Simulation summary

* Gd/Sc co-doped HfO₂ (3.12/3.12 cat.%, antipolar o-phase, Pbca) with 1.56% of its O sites vacant for charge balance, no applied stress, one SQS realization with cell contents Hf₃₀GdScO₆₃: r2SCAN+rVV10 effective coordination number of oxygen 3.4, mean interatomic distance from O to its bonded neighbors 2.130 Å
* Hf₀.₂₅Zr₀.₇₅O₂ (Pca2₁) doped with Ge at 3.12% of the cation sublattice, no applied stress, one SQS realization with cell contents Zr₂₄Hf₇GeO₆₄: r2SCAN+rVV10 effective coordination number of oxygen 3.3, mean interatomic distance from O to its bonded neighbors 2.128 Å
* monoclinic (P21/c) Hf0.5Zr0.5O2 with Zn on 3.12% of the cation sites and compensating vacancies on 1.56% of the O sites, clamped to the polar phase's (111) plane at -2% biaxial strain, in its own lowest orientation, one quasi-random Zr16Hf15ZnO63 cell: r2SCAN+rVV10 (remark: the monoclinic phase is strongly distorted) effective coordination number of oxygen 3.3, mean interatomic distance from O to its bonded neighbors 2.119 Å
* Gd-doped tetragonal (P42/nmc) Hf₀.₅Zr₀.₅O₂ with Gd on 12.5% of cation sites and compensating vacancies on 3.12% of O sites, polar-phase (111) in-plane lattice, ε_∥ = +2%, this phase in its lowest-energy epitaxial orientation, single quasirandom Hf₁₄Zr₁₄Gd₄O₆₂ supercell: r2SCAN+rVV10 (remark: the tetragonal cell is distorted, and is tetragonal only on average) effective coordination number of oxygen 3.3, mean interatomic distance from O to its bonded neighbors 2.160 Å
* Hf₀.₅Zr₀.₅O₂:Ba (Pca2₁, 3.12% cation-site substitution, 1.56% of O sites vacant for charge balance), (001) film, -1% epitaxial strain, one Zr₁₆Hf₁₅BaO₆₃ SQS supercell: r2SCAN+rVV10 effective coordination number of oxygen 3.3, mean interatomic distance from O to its bonded neighbors 2.129 Å
* Y/Ti co-doped HfO₂ (6.25/3.12 cat.%, antipolar o-phase, Pbca) with 1.56% of its O sites vacant for charge balance, no applied stress, one SQS realization with cell contents Hf₂₉Y₂TiO₆₃: r2SCAN+rVV10 effective coordination number of oxygen 3.4, mean interatomic distance from O to its bonded neighbors 2.126 Å
* Hf₀.₅Zr₀.₅O₂:Sm (Pca2₁, 18.8% cation-site substitution, 4.69% of O sites vacant for charge balance), no applied stress, one SQS realization with cell contents Hf₁₃Zr₁₃Sm₆O₆₁: r2SCAN+rVV10 (remark: the polar phase is strongly distorted; a more distorted form of the stress-free polar phase is lower) effective coordination number of oxygen 3.3, mean interatomic distance from O to its bonded neighbors 2.152 Å
* Fe-doped tetragonal (P42/nmc) Hf₀.₅Zr₀.₅O₂ with Fe on 12.5% of cation sites and compensating vacancies on 3.12% of O sites, no applied stress, one SQS realization with cell contents Hf₁₄Zr₁₄Fe₄O₆₂: r2SCAN+rVV10 (remark: the tetragonal cell is distorted, and is tetragonal only on average) effective coordination number of oxygen 3.3, mean interatomic distance from O to its bonded neighbors 2.115 Å
* t-phase HfO₂ (space group P42/nmc) with 6.25 cation% Y and 6.25 cation% Nb, no applied stress, one SQS realization with cell contents Hf₂₈Y₂Nb₂O₆₄: r2SCAN+rVV10 (remark: the tetragonal cell is distorted, and is tetragonal only on average) effective coordination number of oxygen 3.2, mean interatomic distance from O to its bonded neighbors 2.127 Å
* Dy-doped tetragonal (P42/nmc) Hf₀.₅Zr₀.₅O₂ with Dy on 6.25% of cation sites and compensating vacancies on 1.56% of O sites, no applied stress, one SQS realization with cell contents Hf₁₅Zr₁₅Dy₂O₆₃: r2SCAN+rVV10 effective coordination number of oxygen 3.4, mean interatomic distance from O to its bonded neighbors 2.159 Å
* tetragonal (P42/nmc) Hf0.5Zr0.5O2 with Al on 6.25% of the cation sites, compensating vacancies on 1.56% of the O sites and uncompensated vacancies on 1.56% of the O sites, stress-free, one quasi-random Hf15Zr15Al2O62 cell: r2SCAN+rVV10 effective coordination number of oxygen 3.1, mean interatomic distance from O to its bonded neighbors 2.107 Å
* Y-doped tetragonal (P42/nmc) Hf₀.₅Zr₀.₅O₂ with Y on 12.5% of cation sites and compensating vacancies on 3.12% of O sites, polar-phase (001) in-plane lattice, ε_∥ = -2%, this phase in its lowest-energy epitaxial orientation, single quasirandom Hf₁₄Zr₁₄Y₄O₆₂ supercell: r2SCAN+rVV10 effective coordination number of oxygen 3.5, mean interatomic distance from O to its bonded neighbors 2.156 Å
* tetragonal (P42/nmc) ZrO2 with Zn on 3.12% of the cation sites and Mo on 3.12% of the cation sites, stress-free, one quasi-random Zr30ZnMoO64 cell: r2SCAN+rVV10 effective coordination number of oxygen 3.2, mean interatomic distance from O to its bonded neighbors 2.127 Å
* wurtzite Zn₀.₆₇Mg₀.₃₃O with germanium substituted on 2.08% of cation sites and a compensating cation-vacancy concentration of 2.08% of cation sites, no applied stress, one SQS realization with cell contents Zn₃₀Mg₁₆GeO₄₈: r2SCAN+rVV10 effective coordination number of oxygen 3.9, mean interatomic distance from O to its bonded neighbors 1.958 Å
* Y,Ge-codoped m-ZrO₂ (P21/c), 12.5% Y and 6.25% Ge per cation site, compensating V_O on 3.12% of O sites, no applied stress, one SQS realization with cell contents Zr₂₆Y₄Ge₂O₆₂: r2SCAN+rVV10 effective coordination number of oxygen 3.2, mean interatomic distance from O to its bonded neighbors 2.118 Å
* tetragonal (P42/nmc) HfO2 with La on 6.25% of the cation sites, Sc on 6.25% of the cation sites and compensating vacancies on 3.12% of the O sites, stress-free, one quasi-random Hf28La2Sc2O62 cell: r2SCAN+rVV10 (remark: the tetragonal cell is distorted, and is tetragonal only on average) effective coordination number of oxygen 3.4, mean interatomic distance from O to its bonded neighbors 2.142 Å